{"formula": "crystalline NbTi gate on a-Al2O3, with 2 O/nm² at the interface", "xc": "DFT (r2SCAN)", "remark": "a learned potential made the glass; this method failed its lab check", "EWF [eV]": 3.765}
{"formula": "interface between a-LaO0.91N0.39 and InGaAs2", "xc": "r²SCAN with hybrid band edges", "remark": "a learned potential made the glass; this method failed its lab check", "conduction band offset (LaO0.91N0.39 relative to InGaAs2) [eV]": 1.502, "valence band offset (hole barrier) [eV]": 0.777}
{"formula": "B_Si substitutional defect at the C54 TiSi2(111)/Si(001) interface", "case": "0.56×10¹⁴ atoms/cm²", "xc": "DFT (r2SCAN)", "remark": "another sort of site lies lower; the reference site may not be converged; an idealized interface; this method failed its lab check", "impurity energy at the interface relative to the Si interior [eV]": -1.06, "dopant segregation energy, C54 TiSi2 bulk to interface [eV]": -1.88}
{"formula": "film of Mo(110) [Im-3m] on HfS2(0001) [P-3m1]", "xc": "r²SCAN+rVV10", "remark": "this method failed a lab check: work of separation", "work of interfacial separation [J/m²]": 1.66}